Calculated properties

Al3InP4 (P-43m), Pt_In defect, an ordered alloy / HSE06 / nearest-neighbour Pt–P distance, charge state -1: 2.35 Å / off-center distance of the Pt dopant, charge state -1: 0.16 Å / nearest-neighbour Pt–P distance, charge state -2: 2.36 Å / off-center distance of the Pt dopant, charge state -2: 0.01 Å
GaAl3P4 (P-43m), Pt on Al's site, an ordered alloy / HSE06 / nearest-neighbour Pt–P distance, charge state -1: 2.34 Å / off-center distance of the Pt dopant, charge state -1: 0.14 Å / nearest-neighbour Pt–P distance, charge state -2: 2.34 Å / off-center distance of the Pt dopant, charge state -2: 0.01 Å